First-principles data

VPt8 in I4/mmm, Li substituting for Pt (next to 10 Pt and 2 V), 1 in 24; PBEsol; substitution energy -1.15 eV
Al1 B6 N7 in No. 5, Ga_B (site 3 of 3), 1 out of 24; optB88-vdW (remark: doubtful: it includes the strain energy of another functional's geometry); substitution energy 3.37 eV
NbRh4Al5 in P4/mmm, Hf substituting for Nb, 1 in 4; MACE-MPA-0 (machine-learned potential); substitution energy -0.29 eV
Co2 Fe1 W1 in No. 123, Ru_Fe, 1 out of 8; HSE06 (remark: doubtful: it includes the strain energy of another functional's geometry); substitution energy -1.39 eV
Pd2 Ta1 in No. 71, Ag_Ta, 1 out of 9; PET-OMAD-S (machine-learned potential); substitution energy 1.39 eV
Mg5Zn3 in P63/mcm, Sn substituting for Zn, 1 in 12; r²SCAN; substitution energy 0.09 eV
Ir1 Mg1 Ni2 O6 in No. 146, Pt_Ni (site 1 of 2), 1 out of 8; r²SCAN+rVV10 (remark: doubtful: it includes the strain energy of another functional's geometry); substitution energy 2.38 eV
As1 S2 Sb2 in No. 12, Al_Sb (3-fold site), 1 out of 12; r²SCAN+D3(BJ)-ATM+SOC (remark: doubtful: it includes the strain energy of another functional's geometry); substitution energy -0.18 eV
cubic ZrV2O7 in No. 205, Re_Zr, 1 out of 4; HSE06 (remark: doubtful); substitution energy 7.91 eV
MgHg2Zn2Te5 in I-4m2, Au substituting for Mg, 1 in 5; PBEsol; substitution energy 2.16 eV
Ag6 Sb1 Sn1 in No. 123, Cd_Sn, 1 out of 4; MACE-MPA-0 (machine-learned potential); substitution energy -0.11 eV
Rb2MoO2S2 in C2/c, V substituting for Mo, 1 in 4; PBEsol; substitution energy 0.21 eV
Al3 Ta5 in No. 65, Si_Al (next to 4 Al and 8 Ta), 1 out of 12; r²SCAN+rVV10; substitution energy -0.19 eV
Ag1 La2 Pd4 Si3 in No. 115, Sb_Si (4-fold site), 1 out of 12; MACE-MPA-0 (machine-learned potential); substitution energy -0.50 eV
Zn3BPO7 in Cm, Se substituting for O (site 1 of 9), 1 in 28; PBEsol; substitution energy 3.65 eV
pilsenite (Bi4Te3) in R-3m, Be substituting for Bi (3-fold site), 1 in 16; MACE-MPA-0+D3(BJ) (machine-learned potential); substitution energy 2.02 eV
C15 NbCo2 in No. 227, Ru_Co, 1 out of 16; r²SCAN; substitution energy -0.09 eV
BeCdSe2 in Pna21, Sb substituting for Se (site 1 of 2), 1 in 16; PBEsol; substitution energy 2.75 eV
bixbyite In2O3, Gd_In (site 2 of 2), 1 out of 16; PBEsol; substitution energy -4.32 eV
Al3 Cu2 in No. 164, Ga_Cu, 1 out of 12; r²SCAN+SOC; substitution energy 1.73 eV
zinc-blende HgSe in F-43m, Ni substituting for Hg, 1 in 16; MACE-MPA-0 (machine-learned potential); substitution energy 0.59 eV
Mo1 Se8 Ti1 W2 in No. 8, Nb_W (site 2 of 2), 1 out of 4; rVV10; substitution energy -0.96 eV
S4 Sn1 Zr1 in No. 31, Mo_Sn, 1 out of 4; SCAN+rVV10; substitution energy -0.32 eV
Al1 Fe2 Ge1 in No. 225, Zn_Fe, 1 out of 16; r²SCAN (remark: doubtful: the cells may be in different spin or electronic states, so their differences needn't come from the stated change); substitution energy 0.22 eV
Al1 Ga1 N1 P1 in No. 26, S_N, 1 out of 8; PBEsol; substitution energy 0.41 eV
CdC2O4 in P21/c, Si substituting for C, 1 in 8; LDA (remark: doubtful: it includes the strain energy of another functional's geometry); substitution energy -1.98 eV
IrNi2 in I4/mmm, Cu substituting for Ni, 1 in 18; HSE06; substitution energy 0.12 eV
ordered Sn0.5Ge0.25Si0.25 in No. 6, Bi_Sn (site 4 of 6), 1 out of 12; PET-OMat-S (machine-learned potential); substitution energy 0.61 eV
Ag1 Sn2 in No. 139, Pb_Sn, 1 out of 18; PET-OMat-S (machine-learned potential); substitution energy 0.03 eV
Cd3HgTe4 in I-42m, Sb substituting for Cd (site 2 of 2), 1 in 15; LDA (remark: doubtful: it includes the strain energy of another functional's geometry); substitution energy 2.08 eV
AuCu6Sn5 in P-6m2, Pd substituting for Cu (site 1 of 3), 1 in 18; LDA (remark: doubtful: it includes the strain energy of another functional's geometry); substitution energy -1.04 eV
Cd3 Hg1 Se2 Te2 in No. 35, S_Te, 1 out of 8; PBEsol; substitution energy -0.40 eV